InAl5As2Sb4 (space group P3m1), tin incorporated on the antimony sublattice (SnSb) (site 3 of 4), 1 in 12 | hybrid DFT (HSE06) (remark: doubtful: it includes the strain energy of another functional's geometry) | ΔE_sub 1.48 eV